Calculated properties

HSE06 with spin–orbit coupling predicts that hole carriers in LuOBr (P4/nmm, No. 129) has a maximum power factor divided by relaxation time at room temperature of 8.2 ×10¹⁰ W/(m K² s), a maximum power factor divided by relaxation time at 600 K of 23 ×10¹⁰ W/(m K² s) and a maximum power factor divided by relaxation time at 900 K of 38 ×10¹⁰ W/(m K² s).

r2SCAN with spin–orbit coupling gives holes in thortveitite (Sc2Si2O7) (C2/m) a maximum power factor divided by relaxation time at room temperature of 13 ×10¹⁰ W/(m K² s), a maximum power factor divided by relaxation time at 600 K of 23 ×10¹⁰ W/(m K² s) and a maximum power factor divided by relaxation time at 900 K of 25 ×10¹⁰ W/(m K² s).

HSE06 with spin–orbit coupling predicts that hole carriers in L12 TiPt3 (Pm-3m, No. 221) has a maximum power factor divided by relaxation time at room temperature of 0.36 ×10¹⁰ W/(m K² s), a maximum power factor divided by relaxation time at 600 K of 0.20 ×10¹⁰ W/(m K² s) and a maximum power factor divided by relaxation time at 900 K of 0.10 ×10¹⁰ W/(m K² s).

HSE06 with spin–orbit coupling predicts that hole carriers in Zn5SeS4 (I-4m2, No. 119) has a maximum power factor divided by relaxation time at room temperature of 9.3 ×10¹⁰ W/(m K² s), a maximum power factor divided by relaxation time at 600 K of 30 ×10¹⁰ W/(m K² s) and a maximum power factor divided by relaxation time at 900 K of 52 ×10¹⁰ W/(m K² s).

HSE06 with spin–orbit coupling predicts that electrons in the conduction band of Ag4CdSi2S7 (Cc, No. 9) has a maximum power factor divided by relaxation time at room temperature of 2.0 ×10¹⁰ W/(m K² s), a maximum power factor divided by relaxation time at 600 K of 5.5 ×10¹⁰ W/(m K² s) and a maximum power factor divided by relaxation time at 900 K of 9.5 ×10¹⁰ W/(m K² s).

HSE06 with spin–orbit coupling predicts that electrons in the conduction band of MgBeSi2P4 (I-4, No. 82) has a maximum power factor divided by relaxation time at room temperature of 7.4 ×10¹⁰ W/(m K² s), a maximum power factor divided by relaxation time at 600 K of 25 ×10¹⁰ W/(m K² s) and a maximum power factor divided by relaxation time at 900 K of 49 ×10¹⁰ W/(m K² s).

HSE06 predicts that electrons in the conduction band of DySBr (Pmmn, No. 59) has a (S²σ/τ)_max at room temperature subject to abs(S) ≥ 100 μV/K of 21 ×10¹⁰ W/(m K² s).

r2SCAN with spin–orbit coupling predicts that hole carriers in Bi2GeTe4 (R-3m, No. 166) (remark: The undoped crystal's own electrons and holes change the coefficient by 10 μV/K or more up to 10¹⁹ per cm³ at 300 K, up to 10²⁰ at 600 K and up to 10²⁰ at 900 K, and the second set's often at heavier doping and lower temperature too. Those values hang on the gap, and on giving electrons and holes the same relaxation time. r2SCAN usually makes a gap too narrow. HSE06 gives these bands a gap of 0.07 eV) has a maximum power factor divided by relaxation time at room temperature of 19 ×10¹⁰ W/(m K² s), a maximum power factor divided by relaxation time at 600 K of 48 ×10¹⁰ W/(m K² s) and a maximum power factor divided by relaxation time at 900 K of 73 ×10¹⁰ W/(m K² s).

r2SCAN with spin–orbit coupling predicts that hole carriers in BaZnOTe (P6_3mc, No. 186) has a maximum power factor divided by relaxation time at room temperature of 5.0 ×10¹⁰ W/(m K² s), a maximum power factor divided by relaxation time at 600 K of 11 ×10¹⁰ W/(m K² s) and a maximum power factor divided by relaxation time at 900 K of 18 ×10¹⁰ W/(m K² s).

HSE06 with spin–orbit coupling predicts that electrons in SrMgBiF (P4/nmm) has a maximum power factor divided by relaxation time at room temperature of 6.0 ×10¹⁰ W/(m K² s), a maximum power factor divided by relaxation time at 600 K of 21 ×10¹⁰ W/(m K² s) and a maximum power factor divided by relaxation time at 900 K of 41 ×10¹⁰ W/(m K² s).

HSE06 with spin–orbit coupling gives holes in Pt2S3 (R-3m) a maximum power factor divided by relaxation time at room temperature of 0.52 ×10¹⁰ W/(m K² s), a maximum power factor divided by relaxation time at 600 K of 2.0 ×10¹⁰ W/(m K² s) and a maximum power factor divided by relaxation time at 900 K of 4.3 ×10¹⁰ W/(m K² s).

r2SCAN with spin–orbit coupling gives electrons in the conduction band of YAlWO6 (P-31c, No. 163) a (S²σ/τ)_max at room temperature subject to abs(S) ≥ 100 μV/K of 4.6 ×10¹⁰ W/(m K² s).

r2SCAN with spin–orbit coupling gives hole carriers in Ag4Hg3Sn2Se9 (P1, No. 1) (remark: The undoped crystal's own electrons and holes change the coefficient by 10 μV/K or more up to 10¹⁸ per cm³ at 600 K and up to 10¹⁹ at 900 K, and the second set's often at heavier doping and lower temperature too. Those values, of which some even have their sign reversed, hang on the gap, and on giving electrons and holes the same relaxation time. r2SCAN usually makes a gap too narrow. HSE06 gives these bands a gap of 0.95 eV) a maximum power factor divided by relaxation time at room temperature of 5.8 ×10¹⁰ W/(m K² s), a maximum power factor divided by relaxation time at 600 K of 15 ×10¹⁰ W/(m K² s) and a maximum power factor divided by relaxation time at 900 K of 22 ×10¹⁰ W/(m K² s).

HSE06 with spin–orbit coupling gives holes in LiLa2TaO6 (P21/c) a maximum power factor divided by relaxation time at room temperature of 18 ×10¹⁰ W/(m K² s), a maximum power factor divided by relaxation time at 600 K of 18 ×10¹⁰ W/(m K² s) and a maximum power factor divided by relaxation time at 900 K of 17 ×10¹⁰ W/(m K² s).

r2SCAN with spin–orbit coupling gives hole carriers in Al2SiS (I-42d, No. 122) a maximum power factor divided by relaxation time at room temperature of 32 ×10¹⁰ W/(m K² s), a maximum power factor divided by relaxation time at 600 K of 71 ×10¹⁰ W/(m K² s) and a maximum power factor divided by relaxation time at 900 K of 92 ×10¹⁰ W/(m K² s).

HSE06 with spin–orbit coupling gives electrons in the conduction band of Bi4Ti3O12 (I4/mmm, No. 139) a maximum power factor divided by relaxation time at room temperature of 4.7 ×10¹⁰ W/(m K² s), a maximum power factor divided by relaxation time at 600 K of 13 ×10¹⁰ W/(m K² s) and a maximum power factor divided by relaxation time at 900 K of 23 ×10¹⁰ W/(m K² s).

HSE06 with spin–orbit coupling predicts that hole carriers in Ba2YNbO6 (I4/m, No. 87) has a maximum power factor divided by relaxation time at room temperature of 35 ×10¹⁰ W/(m K² s), a maximum power factor divided by relaxation time at 600 K of 58 ×10¹⁰ W/(m K² s) and a maximum power factor divided by relaxation time at 900 K of 68 ×10¹⁰ W/(m K² s).

HSE06 with spin–orbit coupling predicts that electrons in the conduction band of Ca6HfO8 (Fm-3m, No. 225) has a maximum power factor divided by relaxation time at room temperature of 11 ×10¹⁰ W/(m K² s), a maximum power factor divided by relaxation time at 600 K of 32 ×10¹⁰ W/(m K² s) and a maximum power factor divided by relaxation time at 900 K of 59 ×10¹⁰ W/(m K² s).

r2SCAN with spin–orbit coupling predicts that hole carriers in ZnBeS2 (Pna2_1, No. 33) has a maximum power factor divided by relaxation time at room temperature of 9.3 ×10¹⁰ W/(m K² s), a maximum power factor divided by relaxation time at 600 K of 31 ×10¹⁰ W/(m K² s) and a maximum power factor divided by relaxation time at 900 K of 54 ×10¹⁰ W/(m K² s).

HSE06 with spin–orbit coupling predicts that electrons in BaCdS2 (Pnma) has a maximum power factor divided by relaxation time at room temperature of 2.3 ×10¹⁰ W/(m K² s), a maximum power factor divided by relaxation time at 600 K of 6.2 ×10¹⁰ W/(m K² s) and a maximum power factor divided by relaxation time at 900 K of 12 ×10¹⁰ W/(m K² s).

HSE06 with spin–orbit coupling predicts that hole carriers in AgInSeS (Cc, No. 9) has a maximum power factor divided by relaxation time at room temperature of 9.4 ×10¹⁰ W/(m K² s), a maximum power factor divided by relaxation time at 600 K of 31 ×10¹⁰ W/(m K² s) and a maximum power factor divided by relaxation time at 900 K of 50 ×10¹⁰ W/(m K² s).

r2SCAN with spin–orbit coupling predicts that electrons in the conduction band of CuGaTeSe (R3m, No. 160) (remark: The undoped crystal's own electrons and holes change the coefficient by 10 μV/K or more up to 10²¹ per cm³ at 300 K, up to 10²¹ at 600 K and up to 10²¹ at 900 K, and the second set's often at heavier doping and lower temperature too. Those values hang on the overlap, and on giving electrons and holes the same relaxation time. r2SCAN can close a real gap. HSE06 gives these bands no gap) has a maximum power factor divided by relaxation time at room temperature of 19 ×10¹⁰ W/(m K² s), a maximum power factor divided by relaxation time at 600 K of 41 ×10¹⁰ W/(m K² s) and a maximum power factor divided by relaxation time at 900 K of 52 ×10¹⁰ W/(m K² s).

HSE06 with spin–orbit coupling gives electrons in the conduction band of La3(TeO6)(BO3) (P6_3, No. 173) a maximum power factor divided by relaxation time at room temperature of 3.4 ×10¹⁰ W/(m K² s), a maximum power factor divided by relaxation time at 600 K of 7.0 ×10¹⁰ W/(m K² s) and a maximum power factor divided by relaxation time at 900 K of 8.0 ×10¹⁰ W/(m K² s).

r2SCAN with spin–orbit coupling gives hole carriers in SnGeSi2 (I-42d, No. 122) (remark: The undoped crystal's own electrons and holes change the coefficient by 10 μV/K or more up to 10¹⁹ per cm³ at 900 K, and the second set's often at heavier doping and lower temperature too. Those values hang on the gap, and on giving electrons and holes the same relaxation time. r2SCAN usually makes a gap too narrow. HSE06 gives these bands a gap of 0.97 eV) a (S²σ/τ)_max at room temperature subject to abs(S) ≥ 100 μV/K of 7.0 ×10¹⁰ W/(m K² s) and a (S²σ/τ)_max at T = 600 K subject to abs(S) ≥ 100 μV/K of 28 ×10¹⁰ W/(m K² s).